Computed values

When the ErMg(110) [Pm-3m]/Co2AlSi2(11-20) [P-3m1] interface is calculated with r²SCAN+rVV10, the work of separation W_sep is 2.99 J m-2, the minimum atom–atom distance between film and substrate is 2.46 angstrom and the V_CPD is -1.24 eV.

We ran r²SCAN+rVV10 with HSE06 band edges on Ir(001) bonded to ZrSiO4(100) (zircon type) and found that its E_c − E_F at the interface is 2.47 eV.

We ran r²SCAN+rVV10 with HSE06 band edges on AgLaOS(001) [P4/nmm] deposited on Si3Ge(110) [P-4m2] [diamond structure (100)] and found that its valence band discontinuity ΔE_v (positive if higher in the film) is -0.93 eV and its conduction band discontinuity ΔE_c (positive if higher in the film) is 0.64 eV.

When the crystalline Ti3ScN4–a-HfO2 interface is calculated with r²SCAN (remark: a learned potential made the glass), the work function of the separated electrode is 2.412 eV and the unrelaxed W_sep is 1.865 J m-2.

When the TaC(100) [Fm-3m]/As2S3(010) [P21/c] interface is calculated with r²SCAN+rVV10, the minimum atom–atom distance between film and substrate is 2.58 angstrom and the interface dipole Δ is -0.78 eV.

We ran r²SCAN+rVV10 with HSE06 band edges on Cu2HgSiS4(010) [Pmn21] deposited on PbS(111) [Fm-3m] and found that its valence band discontinuity ΔE_v (positive if higher in the film) is -1.58 eV.

We ran r²SCAN on the SiGe(100)/Mo2B interface and found that its interfacial energy is 1.37 J m-2.

When the AlGaN2(000-1)/Ta5Si3 interface is calculated with r²SCAN, the interfacial energy is 2.09 J m-2.

We ran r²SCAN+rVV10 on the ZrSi(001) [Cmcm]/Ca2Si(001) [Pnma] interface and found that its minimum atom–atom distance between film and substrate is 2.40 angstrom and its interface dipole Δ is 1.08 eV.

When ZrZn2 on GaN(0001) is calculated with r²SCAN, the interfacial energy is -0.62 J m-2.

We ran HSE06+SOC on Al0.3125Ga0.6875As/Ge on GaAs(110) and found that its valence band discontinuity ΔE_v (positive if higher in the first layer) is -0.791 eV, its calculated E_g(first layer) is 1.719 eV and its calculated E_g(second layer) is 0.711 eV.

When the ZnO(000-1)/VPt interface is calculated with r²SCAN, the interfacial energy is -0.56 J m-2.

We ran r²SCAN with HSE06 band edges on the Si(110)/HfGa3 interface (remark: this method failed its lab check) and found that its E_c − E_F at the interface is 0.41 eV and its E_F − E_v at the interface is 0.71 eV.

We ran r²SCAN+rVV10 on Fm-3m HfO2(110), distorted by relaxation, on P42/mnm RuO2(100) (remark: an idealized interface; this method failed its lab check) and found that its frozen-ion inverse interfacial capacitance is 3.2 m²/F and its interface contribution to EOT (frozen ions) is 1.1 angstrom.

When an a-Nd0.7Hf0.3O1.65/GaN stack is calculated with r²SCAN with hybrid band edges (remark: a learned potential made the glass; 4f levels left out), the valence band discontinuity ΔE_v (positive if higher in the semiconductor) is 0.46 eV.

When V3S(101) [I-42m]/ScNbO4(010) [P2/c] is calculated with r²SCAN+rVV10 with HSE06 band edges (remark: this method failed a lab check: a barrier's change between two metals on one substrate), the E_c − E_F at the interface is 0.72 eV and the E_F − E_v at the interface is 4.42 eV.